First-principles data

An O atom (bonded to 1 In, 1 Ga and 1 Zn; 3.15 Å from the defect) at an O vacancy (charge +2; the missing O was bonded to 2 Ga and 1 Zn; nearest metals Ga at 2.3 Å, Zn at 2.4 Å, Ga at 2.4 Å, Ga at 3.1 Å and In at 3.5 Å) in amorphous InGaZnO$_4$ was studied in r2SCAN (remark: not checked against measurements; a learned potential made the glass; without the cell's charged background, about 0.2 eV higher per unit of positive charge; with the core hole its sign may differ), where its initial-state oxygen 1s core-electron binding energy minus its mean value in the film without defects equals -0.39 eV and its initial-state oxygen 1s core-electron binding energy minus that of the same atom without the defect equals -0.10 eV.